| Compound | Space group | System | Theory | Remark | Result |
|---|---|---|---|---|---|
| GaInO4Zn | P2/m | Sn–O complex (Sn_Ga–O_i), Ga and Zn ordered in rows, charge 0, spin 1/2, about C1 symmetry, nucleus: In with 7 O at 2.17 to 2.38 Å, 2.38 Å from the atom with the most spin | HSE06 hybrid DFT | this charge is never the stable one | quadrupole coupling eQVzz/h of ¹¹⁵In 186 MHz; field-gradient asymmetry η 0.60; net spin on the atom (in its Voronoi cell) -0.004 electrons; net s spin on the atom (in its PAW sphere) -0.003 electrons; net p spin on the atom (in its PAW sphere) -0.003 electrons; net d spin on the atom (in its PAW sphere) 0.001 electrons |
| bixbyite In2O3 | - | substitutional Cu impurity at the In site (Cu_In), charge -1, spin 1/2, on the In site with 6 O at a mean 2.19 Å, about C2 symmetry, nucleus: In with 6 O at 2.11 to 2.22 Å, 3.4 Å from the atom with the most spin, mean of 2 alike | r²SCAN on HSE06 geometries | - | quadrupole coupling eQVzz/h of ¹¹⁵In 137 MHz; net spin on the atom (in its Voronoi cell) 0.000 electrons |